Simulation summary

Crystal  System  Method  Remark  Result
aqueous half-reaction [CrOF4(OH)]⁻ + 3 H⁺ + 3 e⁻ ⇌ [CrF4(H2O)2]⁻  -  ωB97M-V/SMD//B3LYP-D4 with no outer waters  this method missed its lab check; the method's mean absolute error on like measurements is 0.49 V  standard reduction potential vs SHE 2.33 V
MoO2Cl2 on an initially clean (111) surface of CoSi2, topmost layers Si-Co-Si  non-dissociative adsorption, θ = 0.91 nm⁻²  rev-vdW-DF2  not checked against measurements; partly dissociated, with a bond stretched by over 18%  adsorption energy (negative if bound) -2.82 eV
amorphous Al2O3 with 7.2×10¹⁴ OH/cm²  reaction [C6H5O]* + MoO2Cl2 → Cl* + [C6H5O]MoO2Cl at a full inhibitor layer of phenol (bound by phenol + OH* → C6H5O* + H2O; 3.6 per nm²), 10 Pa gas pressure, 1.11 nm² cell  transition-state theory on HSE06-D3(BJ)//r2SCAN+rVV10  not checked against measurements; from a constrained structure, not a true saddle; one patch of a glass that a learned potential made; the products lie above the transition state; the slab has a lower form; with estimated vibrations  Arrhenius activation energy of the reaction from the adsorbed state (400 °C) 0.74 eV; log10 of the rate constant of the reaction from the adsorbed state in s⁻¹ (400 °C) 5.9; log10 of the reaction probability per collision (400 °C) -6.4
single Rh atom on free-standing graphene with a 3-atom vacancy cluster (trivacancy)  initial adsorption site, periodic layer of 69 atoms per supercell  r2SCAN+rVV10  -  work function (on the atom's side) 4.68 eV
ZrBr4 adsorbate on the clean (111) surface of copper  non-dissociative adsorption, θ = 1.14 nm⁻²  r2SCAN+rVV10  this method missed its lab check  adsorption energy (negative if bound) -1.98 eV
CN/RhSi(011) (MnP-type, Si-terminated, axes b < a < c)  -  r2SCAN+rVV10//rev-vdW-DF2  the same calculation in rev-vdW-DF2 missed its lab check  formation energy (against CH4(g), NH3(g) and H2(g)) 2.78 eV
a free-standing (111) film of 5 cation layers cut from monoclinic (P21/c) HfO2  at -1.5% biaxial strain, bare  r2SCAN+rVV10  not checked against measurements  in-plane stress along the cell's 7.15 Å edge (of the equally strained bulk crystal, positive if tensile) -6.77 GPa; in-plane stress perpendicular to the cell's 7.15 Å edge (of the equally strained bulk crystal, positive if tensile) -4.40 GPa; in-plane shear stress magnitude along the cell's 7.15 Å edge (of the equally strained bulk crystal) 1.08 GPa; surface stress along the cell's 7.15 Å edge (positive if tensile) 5.12 N/m; surface stress perpendicular to the cell's 7.15 Å edge (positive if tensile) 1.76 N/m; magnitude of the shear surface stress along the cell's 7.15 Å edge 1.73 N/m
excess Cu atom in non-crystalline Y2Si2O7  net charge +2, mean of per-cell minimum-energy sites  r2SCAN  this method missed its lab check; a learned potential made the glass  distance from Cu to its nearest atom 1.89 Å